cubic Pd7Ge (space group No. 225) by vdW-DF2 -> DOS within ~0.4 eV of E_F 1.298 states/eV per atom
trigonal InCr2Cl6 (space group No. 162) by PBEsol (remark: doubtful: differences from other cells or methods may come from unequal k-meshes, smearings or other settings) -> largest atomic spin magnetic moment 3.151 Bohr magnetons